Simulation summary

freestanding HfO2 membrane with (010) faces and 8 cation layers, derived from the centrosymmetric Pbcn polymorph, Miller indices referred to a 4.9 × 5.7 × 5.2 Å cell, clean surface
functional: HSE06 on r²SCAN+rVV10 geometries
remark: not checked against measurements; the k-mesh can miss a band edge
ionisation energy I (mean of top and bottom faces): 8.02 eV
electron affinity referenced to the mean vacuum level of the two surfaces: 2.22 eV
calculated energy band gap (counting any surface states): 5.80 eV

free-standing (100) film of 3 cation layers cut from body-centred tetragonal (P42/mnm) ZnO, Miller indices referred to a 5.5 × 5.5 × 3.3 Å cell, clean surface
functional: one-shot HSE06 on r²SCAN+rVV10 orbitals and geometries
remark: this method missed its lab check; the k-mesh can miss a band edge
bulk-referenced ionization potential (average of the two surfaces): 7.08 eV

a free-standing (211) film of 5 cation layers cut from antipolar orthorhombic (Pbca) Hf0.5Zr0.5O2, indexed on a 10.0 × 5.2 × 5.1 Å cell, Hf and Zr in alternate planes, with 4 H2O taken up on each face per 90 Å² cell
functional: one-shot HSE06 on r²SCAN+rVV10 orbitals and geometries
remark: not checked against measurements; sensitive to the arrangement of H; the k-mesh can miss a band edge
ionization energy (IE) on the side with the higher vacuum energy: 7.43 eV
ionization energy of the surface with the lower vacuum level: 7.06 eV
electron affinity Eea of the termination with the higher vacuum energy: 1.82 eV
electron affinity (E_vac − EC), lower-E_vac surface: 1.45 eV
calculated energy band gap (counting any surface states): 5.61 eV

free-standing θ-Al2O3(001) slab (C2/m) with 5 cation layers, Miller indices referred to a 11.8 × 2.9 × 5.6 Å cell, clean surface
functional: HSE06 on r²SCAN+rVV10 geometries
remark: not checked against measurements; the k-mesh can miss a band edge
ionization energy (IE) on the side with the higher vacuum energy: 7.65 eV
ionization energy of the surface with the lower vacuum level: 7.31 eV
electron affinity Eea of the termination with the higher vacuum energy: 3.62 eV
electron affinity (E_vac − EC), lower-E_vac surface: 3.28 eV
calculated energy band gap (counting any surface states): 4.03 eV

a free-standing (001) film of 2 cation layers cut from polar orthorhombic (Pca21) ZrO2, polar axis c, with 2 H2O taken up on each face per 27 Å² cell, faces named by its polarization as cut
functional: r²SCAN+rVV10
remark: not checked against measurements; the film left that phase as it relaxed, and what it became depends on the search; sensitive to the arrangement of H; the k-mesh can miss a band edge
IP of the P+ surface: 5.27 eV
IP (P⁻ surface): 5.26 eV
electron affinity E_vac − EC on the side with positive bound polarization charge: 0.71 eV
electron affinity of the negative polar surface: 0.71 eV
calculated energy band gap (counting any surface states): 4.55 eV

free-standing (110) film of 10 cation layers cut from zinc blende (F-43m) AlN, indices based on a 4.4 × 4.4 × 4.4 Å unit cell, 2×2 supercell, coverage of 3 HF per 54 Å² on each side
functional: r²SCAN+rVV10
remark: not checked against measurements; sensitive to the arrangement of H; the k-mesh can miss a band edge
ionisation energy I (mean of top and bottom faces): 7.02 eV
electron affinity referenced to the mean vacuum level of the two surfaces: 3.90 eV
calculated energy band gap (counting any surface states): 3.12 eV

unsupported (110) nanosheet of 10 cation layers taken from cubic rock-salt MgO (Fm-3m), 2 by 2 cell, top and bottom faces each with 2 × (O removed, NH put in its place) per 50 Å² cell
functional: one-shot HSE06 on r²SCAN+rVV10 orbitals and geometries
remark: this method missed its lab check; sensitive to the arrangement of H; the k-mesh can miss a band edge
ionisation potential from the bulk valence band maximum at the higher-vacuum-level face: 6.87 eV
IP (bulk VBM, lower-vacuum-level side): 6.65 eV

freestanding (101)-oriented rutile TiO2 (P42/mnm) film 4 cation layers thick, before adsorption
functional: HSE06 on r²SCAN+rVV10 geometries
remark: not checked against measurements; the k-mesh can miss a band edge
ionisation energy I (mean of top and bottom faces): 7.75 eV
electron affinity referenced to the mean vacuum level of the two surfaces: 4.03 eV
calculated energy band gap (counting any surface states): 3.72 eV